Formula  Space group  Method  Compression modulus [GPa]
orthorhombic As2CdPb  Amm2  PET-OMAD-S (machine-learned potential)  44
monoclinic AgH4C2N3Se2  P2_1/c  r²SCAN+D3(BJ)  18